Computed values

Crystal  Symmetry  Functional  Result
Cu5Au4Ga  P-1  DFT-r2SCAN  C11 198 GPa; C12 117 GPa; C13 128 GPa; C22 210 GPa; C23 129 GPa; C33 200 GPa
Cs2KIrO6  Fm-3m  DFT-r2SCAN  ΔE_hull 49 meV atom⁻¹; cohesive energy 3.78 eV/atom; density ρ 5.43 g/cm³; DFT+SOC formation energy -1.149 eV/atom
C6H11Cl5OZr  P-1  r2SCAN+rVV10  average Zr Bader charge 2.47 e; average H Bader charge 0.03 e; average C Bader charge 0.19 e; average O Bader charge -1.26 e; average Cl Bader charge -0.53 e
SrMg4Rh2 intermetallic  P4_2/mnm  DFT-r2SCAN  imaginary dielectric function ε2 (interband only) at 3 eV 9.2; imaginary dielectric function ε2 (interband only) at 5 eV 2.7